## (SF3)(BF4) (trifluorosulfonium tetrafluoroborate) (Cc)
BSE on r²SCAN results
X-ray linear dichroism (XLD) at the sulfur K edge: 1.37 Mb
energy of the first S K-edge peak below the conduction band minimum (BSE): 7.8 eV